Computed values

[HSE06 hybrid DFT] HfZrO4 (Pc), Ga on Hf's site next to Ga on Hf's site, polar orthorhombic phase, Hf and Zr in alternate (001) planes, charge -1, spin 1/2, about C1 symmetry (remark: this charge is never the stable one): spin population summed over all Ga atoms = -0.01 electrons, spin population summed over all Hf atoms = 0.00 electrons, spin population summed over all O atoms = 1.03 electrons, spin population summed over all Zr atoms = -0.01 electrons
[LDA on r2SCAN+rVV10 geometries] short-circuited Ru(0001)/wurtzite AlN(0001)/Ru(0001) capacitor, 8 cation planes thick, hcp Ru strained to fit the film, abrupt single-domain model, with 1/3 N added for each outermost cation at its top interface, polarized away from the top interface (remark: not checked against measurements; includes any change in the interface's reconstruction): uncorrected N incorporation energy at the stoichiometric interface, referenced to N₂ at 0 K = 0.16 eV per N added
[PBEsol ΔSCF on r2SCAN+rVV10 geometries] pristine Co(0001), surface Co atom (bonded to 9 Co, and to Si of the adsorbate; level with the adsorbate-free surface's top heavy atom) beside reacted SiI4 (split into Si (on Co) and 4 × I (on Co)), at a coverage of 1.19/nm² (remark: its lab check passed, but had no case like this; its calibration, in a metal, may not carry over; other products may be lower; about the mean of a spin-split line): Co 2p3/2 core-level binding energy (CLBE, Fermi-level reference, aligned to one measured peak) = 778.22 eV
[r2SCAN+rVV10 on rev-vdW-DF2 geometries] pristine Nb(110), ordered monolayer of the carboxylic acid C5H10O2 (R-COOH → RCOO* + ½ H2, R = butyl), coverage 5.21 molecules nm⁻², 2 per surface cell (remark: not checked against measurements): Φ_bare = 4.67 eV